First-principles data

When the (100) surface of BaPt2Al2 (space group P4/nmm) (4.4 Å film) is calculated with hybrid DFT (HSE06) (remark: doubtful: it includes the strain energy of another functional's geometry), the surface energy is 0.80 J/m².